DFT results

With r²SCAN-D4/SMD//B3LYP-D4 with no outer waters, we obtain for C2H4NO2⁻ binding to [Cr(H2O)6]³⁺ in water to give [Cr(C2H4NO2)(H2O)4]²⁺ with release of 2 H2O (ligand, in any protonation state: glycinate) (remark: the same calculation in ωB97M-V/SMD missed its lab check; the method's mean absolute error on like measurements is 8.8 log units) a log10 of the complex formation constant at 25 °C of 24.0.